NpPd5Al2 (I4/mmm): theory against experiment

Band gap: calculated: r2SCAN 0.00 eV | lab: 0 eV (ZrNi2Al5 type, a metal, no gap)